- trigonal Ge₂As₂Te₅(0001)/rhombohedral Bi₂Se₃(0001) interface: r²SCAN+rVV10 with HSE06 band edges VBM of the film relative to the substrate 0.903 eV, CBM of the film relative to the substrate 1.13 eV
- cubic Fe₃O₄(100)/tetragonal ThCl₄(001) interface: r²SCAN+rVV10 with HSE06 band edges (remark: this method failed a lab check: a barrier's change between two metals on one substrate) barrier height ΦBn 0.914 eV, barrier height ΦBp 4.16 eV
- cubic Li(111)/hexagonal NdGa₂(0001): r²SCAN+rVV10 work of interfacial separation 2.23 J/m2, shortest nearest-neighbor distance across the interface 2.60 angstrom, contact potential difference Φ(film) − Φ(substrate) -1.44 eV
- orthorhombic W₂C(010)/cubic BP(110): r²SCAN+rVV10 shortest nearest-neighbor distance across the interface 1.59 angstrom, interface dipole potential step ΔV -0.761 eV
- Fm-3m Pt(110) on F-43m CdTe(110): r²SCAN+rVV10 with HSE06 band edges (remark: this method failed a lab check: a barrier's change between two metals on one substrate) barrier height ΦBn 0.326 eV, barrier height ΦBp 0.965 eV; vs measured: Pt on CdTe: Schottky barrier for electrons = 0.76 eV (298 K, vacuum-cleaved surface, capacitance intercept), Schottky barrier for holes = 1.03 eV
- cubic Ca(111)/cubic RuSi(100): r²SCAN+rVV10 (remark: this method failed a lab check: work of separation) work of interfacial separation 2.68 J/m2
- bilayer V₂Se: r²SCAN+rVV10 (remark: this method failed a lab check: work of separation) interlayer separation energy 0.484 J/m2
- trigonal Mg₃Nb₆O₁₁(011̄2)/tetragonal InGaSb₂(001) [zincblende (100)]: r²SCAN+rVV10 work of interfacial separation 1.19 J/m2, shortest nearest-neighbor distance across the interface 2.11 angstrom, interface dipole potential step ΔV -1.07 eV
- rhombohedral KLaO₂(101̄4)/tetragonal Sr₂TiO₄(001) interface: r²SCAN+rVV10 with HSE06 band edges VBM of the film relative to the substrate -0.0464 eV, CBM of the film relative to the substrate 1.55 eV
- 1L-PtSeS/1L-PdS₂: r²SCAN+rVV10 with HSE06 band edges (remark: this method failed a lab check: barrier for holes) VBM of the bottom layer relative to the top layer 0.381 eV
- tetragonal SrS₂(001)/cubic Ge(100) interface, coincidence cell 2: r²SCAN+rVV10 with HSE06 band edges VBM of the film relative to the substrate 0.231 eV, CBM of the film relative to the substrate 1.94 eV
- Pm-3m TaIr3(100) on Fm-3m LaP(100): r²SCAN+rVV10 with HSE06 band edges (remark: this method failed a lab check: a barrier's change between two metals on one substrate) barrier height ΦBn -0.334 eV, barrier height ΦBp 0.408 eV
- Sr-Mg-Ni compound Sr₂MgNi₁₆ (R3m, No. 160), (011̄2) face: r2SCAN meta-GGA γ_surf 1.64 J/m2
- HfNI on MoTeSe: r²SCAN+rVV10 with HSE06 band edges (remark: this method failed a lab check: barrier for holes) VBM of the bottom layer relative to the top layer -0.497 eV
- cubic PbS(110)/cubic Lu₂Sn₂O₇(110) interface: r²SCAN+rVV10 with HSE06 band edges VBM of the film relative to the substrate 3.49 eV, CBM of the film relative to the substrate -0.519 eV
- Ta-Ni-Be compound Ta₂Ni₉Be (P4/mmm, No. 123): r2SCAN meta-GGA heat of formation -0.28 eV atom⁻¹
- orthorhombic ZrPtGe(001)/trigonal SnSe₂(0001) interface: r²SCAN+rVV10 with HSE06 band edges (remark: this method failed a lab check: a barrier's change between two metals on one substrate) barrier height ΦBn 0.230 eV, barrier height ΦBp 1.04 eV
- cubic Au(111)/orthorhombic Ba₂ZnBi₂(010) interface: r²SCAN+rVV10 with HSE06 band edges (remark: this method failed a lab check: a barrier's change between two metals on one substrate) barrier height ΦBn 0.222 eV, barrier height ΦBp -0.191 eV
- P2/c GdTaO4(001) on Pna21 MgSiN2(010): r²SCAN+rVV10 work of interfacial separation 2.88 J/m2, shortest nearest-neighbor distance across the interface 1.67 angstrom, interface dipole potential step ΔV 1.12 eV
- orthorhombic SrZnO₂(001)/tetragonal MnF₂(101) interface: r²SCAN+rVV10 with HSE06 band edges VBM of the film relative to the substrate -0.192 eV, CBM of the film relative to the substrate -1.15 eV
- rhombohedral CrGeTe₃(0001)/trigonal CaZn₂P₂(0001) interface: r²SCAN+rVV10 with HSE06 band edges VBM of the film relative to the substrate -0.351 eV, CBM of the film relative to the substrate -1.19 eV
- Ca₆N₃ClF₂ (P3̄m1, No. 164), (0001) face: r2SCAN meta-GGA (remark: may be polar) γ_surf 1.60 J/m2
- Fm-3m Ag(100) on Fm-3m RbF(100): r²SCAN+rVV10 with HSE06 band edges (remark: this method failed a lab check: a barrier's change between two metals on one substrate) barrier height ΦBn 3.13 eV, barrier height ΦBp 4.61 eV
- tetragonal BaS₃(100)/hexagonal CdSe(101̄0): r²SCAN+rVV10 work of interfacial separation 0.868 J/m2, shortest nearest-neighbor distance across the interface 2.57 angstrom, interface dipole potential step ΔV -0.412 eV
- Pt3Ba on amorphous Al2O3: r²SCAN with HSE06 band edges (remark: a learned potential made the glass; doubtful) barrier height ΦBp 4.69 eV
- monoclinic Ta₂O₅(110)/cubic RbCl(100): r²SCAN+rVV10 work of interfacial separation 0.654 J/m2, shortest nearest-neighbor distance across the interface 2.54 angstrom, interface dipole potential step ΔV 1.90 eV
- hexagonal Sr(101̄1)/hexagonal Ru(101̄0): r²SCAN+rVV10 work of interfacial separation 2.58 J/m2, shortest nearest-neighbor distance across the interface 3.02 angstrom, contact potential difference Φ(film) − Φ(substrate) -2.27 eV
- R3m ZrCl2(0001) on Fd-3m Ge(100), fit 2: r²SCAN+rVV10 work of interfacial separation 0.245 J/m2, shortest nearest-neighbor distance across the interface 3.42 angstrom, interface dipole potential step ΔV -0.340 eV
- NbGe₂/Ge(001) interface: r²SCAN with HSE06 band edges barrier height ΦBn 0.626 eV, barrier height ΦBp 0.0267 eV
- tetragonal AlInAs₂(112) [zincblende (110)]/tetragonal Bi₂O₂Se(103): r²SCAN+rVV10 work of interfacial separation 1.12 J/m2, shortest nearest-neighbor distance across the interface 1.76 angstrom, interface dipole potential step ΔV 0.420 eV
- cubic Ta(110)/cubic Sc₂O₃(110) interface: r²SCAN+rVV10 with HSE06 band edges (remark: this method failed a lab check: a barrier's change between two metals on one substrate) barrier height ΦBn 1.32 eV, barrier height ΦBp 4.36 eV
- cubic Cu(111)/hexagonal MoSe₂(0001): r²SCAN+rVV10 shortest nearest-neighbor distance across the interface 2.51 angstrom, interface dipole potential step ΔV 0.468 eV